DFT results

Formula	System	Method	Remark	Result
Ge-substituted 4H-SiC (P63mc, 2.08% of C atoms replaced, dopant density 1.0×10²¹ cm⁻³)	ordered array of neutral impurities on quasi-cubic (k) sites, 4 nearest-neighbor Si, pure host's r2SCAN lattice, local symmetry 3m, spin-orbit coupling neglected	HSE06 on r²SCAN geometries	not checked against measurements; another form is close in energy, and other methods may prefer it	shift on doping of the fourth-lowest level into which the conduction band edge splits 0.213 eV; spectral weight of the fourth-lowest level into which the conduction band edge splits 12 %
Sb-substituted 4H-SiC (P63mc, 6.25% of C atoms replaced, dopant density 3.0×10²¹ cm⁻³)	neutral dopants periodically arranged on hexagonal sites (4 Si neighbors, symmetry 3m), undoped lattice constants from r2SCAN, SOC omitted	r²SCAN	not checked against measurements; another form is close in energy, and other methods may prefer it; the conduction band edge is ill-defined	shift on doping of the fourth-lowest level into which the conduction band edge splits (majority spin) 0.276 eV; spectral weight of the fourth-lowest level into which the conduction band edge splits (majority spin) 27 %
Al-substituted 4H-SiC (P63mc, 6.25% of C atoms replaced, dopant density 3.0×10²¹ cm⁻³)	neutral dopants periodically arranged on hexagonal sites (4 Si neighbors, symmetry 3m), undoped lattice constants from r2SCAN, SOC omitted	TASK on r²SCAN geometries	not checked against measurements; another form is close in energy, and other methods may prefer it; the conduction band edge is ill-defined	shift on doping of the fourth-lowest level into which the conduction band edge splits (minority spin) 0.021 eV; spectral weight of the fourth-lowest level into which the conduction band edge splits (minority spin) 10 %; shift on doping of the fifth-lowest level into which the conduction band edge splits (minority spin) 0.297 eV; spectral weight of the fifth-lowest level into which the conduction band edge splits (minority spin) 9.0 %; shift on doping of the sixth-lowest level into which the conduction band edge splits (minority spin) 0.457 eV; spectral weight of the sixth-lowest level into which the conduction band edge splits (minority spin) 23 %
Te-substituted 4H-SiC (P63mc, 6.25% of Si atoms replaced, dopant density 3.0×10²¹ cm⁻³)	neutral dopant in a periodic supercell, quasi-cubic site with 4 C neighbors, undoped r2SCAN lattice parameters, C_s site symmetry, without SOC	TASK on r²SCAN geometries	not checked against measurements; its carriers are neither clearly free nor bound; the conduction band edge is ill-defined	shift on doping of the fourth-lowest level into which the conduction band edge splits 0.079 eV; spectral weight of the fourth-lowest level into which the conduction band edge splits 18 %